First-principles data

vdW-DF-cx predicts that TiVCo2Si2 (titanium vanadium cobalt silicide) [Pmc2_1, No. 26] (remark: doubtful: it includes the strain energy of another functional's geometry) has a formation enthalpy of -0.74 eV/atom.
PBE+U predicts that the Gd-Mn-Cu-Pb compound GdMnCu4Pb [Pnma, No. 62] has a formation enthalpy of -0.04 eV/atom.
DFT (r2SCAN) gives ordered Ba0.5Sr0.5ZrO3 [Pmm2, No. 25] (remark: doubtful: it includes the strain energy of another functional's geometry) a formation enthalpy of -3.61 eV/atom.
DFT (r2SCAN) predicts that ordered Cd0.5Zn0.5Se [P3m1, No. 156] has a formation enthalpy of -0.77 eV/atom.
PBE+D3 gives Mg5ZnSe6 (magnesium zinc selenide) [P4/mmm, No. 123] a formation enthalpy of -1.21 eV/atom.
PW91 gives Sn3CGe2 [P3m1, No. 156] a formation enthalpy of 0.48 eV/atom.
revPBE gives the Ti-Mo-Mn compound TiMoMn2 [Fm-3m, No. 225] a formation enthalpy of -0.20 eV/atom.
PET-OMat-S (machine-learned potential) gives the Ti-Nb-Mo-Co compound TiNb2MoCo8 [P-4m2, No. 115] a formation enthalpy of -0.15 eV/atom.
DFT (PBEsol) gives Ag2InScO4 (silver indium scandium oxide) [P-3m1, No. 164] a formation enthalpy of -1.72 eV/atom.
PET-OMAD-S+D3(BJ) (machine-learned potential) predicts that ordered GaTe0.5Se0.5 [R3m, No. 160] has a formation enthalpy of -0.36 eV/atom.
DFT (PBE) predicts that AlGa3AsP3 [R3m] has a formation enthalpy of -0.44 eV/atom.
rVV10 predicts that GeBi2Sb2S7 [P3m1, No. 156] has a formation enthalpy of -0.42 eV/atom.
DFT (PBEsol) predicts that ordered MnS0.5Te0.5 [R-3m, No. 166] (remark: not the ground state; doubtful: it includes the strain energy of another functional's geometry) has a formation enthalpy of -0.14 eV/atom.
TPSS gives ordered InAs0.5Sb0.5 [P4mm, No. 99] (input geometry: Pmm2, No. 25) (remark: doubtful: it includes the strain energy of another functional's geometry) a formation enthalpy of 0.01 eV/atom.
PET-OMat-S (machine-learned potential) gives SnSi2CGe2 [P3m1, No. 156] (remark: doubtful: it includes the strain energy of another functional's geometry) a formation enthalpy of 0.32 eV/atom.
PBE+U predicts that Pb3Mn2Si4O14 [P321, No. 150] has a formation enthalpy of -2.43 eV/atom.
DFT (PBEsol) predicts that RbTlTe2 (rubidium thallium telluride) [P6_3/mmc, No. 194] has a formation enthalpy of -0.36 eV/atom.
PET-OMat-S (machine-learned potential) gives the Co-Au-Al compound CoAuAl6 [P-6m2, No. 187] a formation enthalpy of -0.17 eV/atom.
DFT (LDA) gives LaVTe4 (lanthanum vanadium telluride) [P2/m, No. 10] (remark: doubtful: it includes the strain energy of another functional's geometry) a formation enthalpy of -0.59 eV/atom.
SevenNet-l3i5 (machine-learned potential) predicts that InGaAlSb3 (indium gallium aluminum antimonide) [P3m1, No. 156] has a formation enthalpy of -0.13 eV/atom.
PET-OMAD-S (machine-learned potential) gives ordered Hf0.5Ti0.5C [R-3m, No. 166] a formation enthalpy of -0.93 eV/atom.
DFT (r2SCAN) gives Ge2InGaS5 [P3m1, No. 156] (remark: doubtful: it includes the strain energy of another functional's geometry) a formation enthalpy of -0.43 eV/atom.
r2SCAN+rVV10 gives the Ru-Ni-Cu compound RuNi2Cu [R3m, No. 160] (remark: doubtful: it includes the strain energy of another functional's geometry) a formation enthalpy of 0.17 eV/atom.
PET-OMat-S+D3(BJ) (machine-learned potential) predicts that ordered In0.5Ga0.5Se [P-6m2, No. 187] has a formation enthalpy of -0.51 eV/atom.
DFT (PBE) gives Ba3Zr2O7 [I4/mmm] (remark: doubtful: it includes the strain energy of another functional's geometry) a formation enthalpy of -3.17 eV/atom.
DFT (r2SCAN) predicts that CrMnTe2 [Pmma] (started as Pmc21) (remark: doubtful: it relaxed to a cell whose proportions differ from the given one's by over 8%) has a formation enthalpy of -0.43 eV/atom.
PBE+D3(BJ) predicts that CuSe2NbO7 [Cmcm, No. 63] has a formation enthalpy of -1.27 eV/atom.
DFT (r2SCAN) predicts that alpha-Ta5Si3 [I4/mcm] (started as I4/mcm) (remark: doubtful: it includes the strain energy of another functional's geometry) has a formation enthalpy of -0.66 eV/atom. In experiments on it, the formation enthalpy is -76 kcal/mol, or -0.412 eV/atom (298 K).
LAK predicts that MoRu2Co [P-6m2] (remark: doubtful: it includes the strain energy of another functional's geometry) has a formation enthalpy of 0.23 eV/atom.
DFT (PBEsol) predicts that ordered In0.5Ga0.5As [P3m1, No. 156] has a formation enthalpy of -0.22 eV/atom.
DFT (PBE) predicts that the Ru-Fe-Ni compound Ru2FeNi [C2/m, No. 12] (remark: doubtful: it includes the strain energy of another functional's geometry) has a formation enthalpy of 0.15 eV/atom.
DFT (PBE) gives AgNiAsBr [R3m] a formation enthalpy of -0.08 eV/atom.